Within r2SCAN meta-GGA, VInCd2As4 [I-4, No. 82] ((001) in-plane biaxial strain of +1.5%, no out-of-plane cell relaxation) is found to have a calculated E_gap of 0.00 eV.